Q: What does PBE+D3(BJ) give for monoclinic WZrS2Te2 in Pm?
A: The mean distance from the Zr site to its 3 nearest neighbours is 2.496 Å.